hydroxylated (-111) face of monoclinic-phase ZrO2 bearing 4.5 bridging OH groups per square nanometer, surface Zr atom (bonded to 6 O, and to N of the adsorbate; 1.5 Å below the adsorbate-free surface's top heavy atom; one of 2 alike) beside intact adsorbed ZrCp(NMe2)3, coverage 0.75 × 10¹⁴ cm⁻²
functional: r2SCAN ΔSCF on r2SCAN+rVV10 geometries
remark: its lab check passed, but had no case like this; partly dissociated, with a bond stretched by over 18%; its calibration, in a metal, may not carry over; a bond of the surface opens; less sure for a transition metal in a compound
EB(Zr 3d5/2) (adsorbate-free surface E_vac = 0, calibrated to one experimental line): 186.06 eV